Computed values

Calculations on the LiMgH₃(11-20) surface in R3c, No. 161 (7.4 Å film) with DFT-PBE yield a surface formation energy of 0.6 J/m^2.
Calculations on the (111) surface of L12 NbCo3 in Pm-3m (10.3 Å film) with SevenNet-l3i5 (machine-learned potential) yield a surface formation energy of 1.7 J/m^2.
Calculations on the Fe₄Co(001) surface in I4/mmm, No. 139 (7.1 Å film) with DFT-PBE yield a surface formation energy of 2.6 J/m^2.
With DFT-PBEsol, we obtain for the Cu₃Sn(0001) surface in P6₃/mmc, No. 194 (6.4 Å film) a surface formation energy of 1.2 J/m^2.